Simulation summary

r2SCAN meta-GGA gives Sr2As2O3Se2 (Fdd2, no. 43) a V/N of 21.1 A^3/atom.
r2SCAN meta-GGA predicts that Cs2MnSnTe4 (I-42m, no. 121) has a largest atomic magnetic moment of 4.45 μ_B, a magnetization of 0.00 T and an energy change from FM to the most stable non-FM ordering of -11 meV per magnetic atom.
r2SCAN meta-GGA predicts that Ti2MoZn (Fm-3m, no. 225) has a ΔH_f of -0.18 eV/atom.
r2SCAN meta-GGA gives K2CuF5 (Pnma, no. 62) a V/N of 14.2 A^3/atom.
r²SCAN+D4 predicts that SbSe2Br7 (P-1, no. 2) has a calculated density of 4.09 g/cm^3.
r²SCANh gives NaLiGeF6 (R3, no. 146) a calculated minimum direct band gap of 8.68 eV, a calculated density of 3.25 g/cm^3 and an energy above the convex hull of competing phases of 22 meV/atom.
r2SCAN meta-GGA predicts that cubic CaHfF6 has a V/N of 19.2 A^3/atom.
r2SCAN meta-GGA predicts that Ni2ZnSi (Fm-3m, no. 225) has a calculated electronic band gap of 0.00 eV.
r²SCAN+rVV10 predicts that HgCdS2 (R3m) has a V/N of 25.3 A^3/atom.
r2SCAN meta-GGA gives Cr2PuO7 (Cmc21, no. 36) a calculated minimum direct band gap of 1.31 eV.
r²SCAN+U gives MgCo2O3 (P-3m1, no. 164) an E_AFM − E_FM at the same geometry of -37.3 meV per magnetic atom, a change in the magnetic energy difference (antiparallel minus parallel) per 1% volume increase of 1.26 meV per magnetic atom, a volume expansion with ferromagnetically aligned spins relative to antiferromagnetically aligned spins of 0.38 %, a ratio of magnetic moment magnitudes, parallel to antiparallel spin order of 1.01, a relative decrease in the AFM stabilization energy for a 1% volume expansion of 3.4 % and an E(FM) − E(AFM) with both orders on one fixed structure of 37 meV per magnetic atom.
r²SCAN+U gives KFeSi2O6 (C2, no. 5) a V/N of 16.2 A^3/atom.